ZrPtSSe3 (Cm) by HSE06+D3 → theoretical bandgap energy 1.17 eV
titanium carbide (P63/mmc, No. 194) by HSE06 (remark: doubtful: it includes the strain energy of another functional's geometry) → E − E_rocksalt 474.2 meV per atom
AlPd2Si (P21/c, No. 14) by HSE06 → average volume per atom 14.9 Å^3/atom
CdI2-type vanadium ditelluride, +3% biaxial strain in (0001), no Poisson relaxation by PBEsol+DMFT → maximum PM-phase persistent d-shell moment 1.152 Bohr magnetons, max. d-shell μ_inst 2.176 Bohr magnetons, quasiparticle mass enhancement 2.141
Cd3S2Se (P63mc, No. 186), under an applied pressure of 2 GPa by MACE-MPA-0 (machine-learned potential) → average volume per atom 26.5 Å^3/atom
ordered Ga0.2In0.8As0.4Sb0.6 (I-4m2, No. 119), +3% [100] uniaxial strain, lateral dimensions fixed by HSE06 → theoretical bandgap energy 0.00 eV
HfIrSn (P-62m) by r2SCAN → enthalpy of formation -0.77 eV atom⁻¹
YMn2Ga2 (P4/nmm) by SevenNet-0 (machine-learned potential) (remark: without LO-TO splitting) → highest Γ-point phonon frequency 239 cm^-1
silica (Cc, No. 9) by HSE06 → average electron effective mass 0.57 m0 [experiment: SiO2 (amorphous): electron mass = 0.5 m_e (film, tunnelling effective mass, thermally grown thin oxide, Fowler-Nordheim tunnelling)]
CrRu3 (Pm-3m, No. 221), [001] axis strained uniaxially by +1.6% by HSE06 → theoretical bandgap energy 0.00 eV
Sn2Hg2SSeTe2 (R3m) by WC → N(E) within ~0.2 eV of EF 0.209 states/eV per atom
NbCrPt6 (P4/mmm) by r2SCAN+SOC → theoretical bandgap energy 0.00 eV
wolframite-type FeVO4 (P2/c) by r2SCAN → magnetic moment per atom 0.83 μB/atom
GeSeZn (P3m1, No. 156) by r2SCAN → N(E) within ~0.2 eV of EF 0.312 states/eV per atom, mean Fermi speed 8.241 10⁵ m/s
sodium trichloride (R-3m, No. 166), [1-100] axis strained uniaxially by +1% by PBEsol → average volume per atom 29.3 Å^3/atom
Sr2Si3 (Cmcm) by PBEsol → N(E) within ~0.2 eV of EF 0.505 states/eV per atom
CeLi2In (P4/mmm) by HSE06 → N(E) within ~0.2 eV of EF 0.431 states/eV per atom, mean Fermi speed 6.138 10⁵ m/s
AlCo2Ni (Fm-3m, No. 225), [111] axis strained uniaxially by +1.6% by PBEsol+DMFT → maximum PM-phase persistent d-shell moment 0.574 Bohr magnetons, max. d-shell μ_inst 1.472 Bohr magnetons, quasiparticle mass enhancement 2.011
BaSrCdLaTe4 (Imma), Imma order with 100% unlike pairs by SG4 (remark: doubtful: it includes the strain energy of another functional's geometry) → enthalpy of formation -1.22 eV atom⁻¹
NbWGe2Si2 (C2/m), at 2.5 GPa by LDA → N(E) within ~0.2 eV of EF 0.260 states/eV per atom
InNp2Rh2 (P4/mbm, No. 127) by HSE06 → magnetic moment per atom 1.37 μB/atom
CuNi (Pmma, No. 51) by PBEsol+DMFT → maximum PM-phase persistent d-shell moment 0.269 Bohr magnetons, max. d-shell μ_inst 0.994 Bohr magnetons, quasiparticle mass enhancement 1.976
C6Cs2N6Pt (P-31m, No. 162) by HSE06 → theoretical minimum direct band gap 7.339 eV
CdSe2Sn (P4/mmm, No. 123) by LDA (remark: doubtful: it includes the strain energy of another functional's geometry) → enthalpy of formation -0.42 eV atom⁻¹